Crystal	Space group	System	Theory	Calculated smallest direct gap [eV]
monoclinic BaCO₃	-	-	r2SCAN	5.155
SrCa₅P₃At₃	#8	external pressure of 4.5 GPa	HSE06	2.534
InAl3N4	Amm2	-	PBEsol	1.896
MgCu2SiSe4	Pmn21	+2.4% uniaxial strain along [010], other dimensions held	HISS+SOC	2.482
Ga₄SnSb₂Te	#121	external pressure of 8 GPa	HSE06	1.335
KNa4I5	R-3m	-	LDA	3.622
GaMoO₄F	#129	external pressure of 4 GPa	SOGGA	3.134
Ag3SO4F	P-43m	at 16 GPa	mBJ	3.554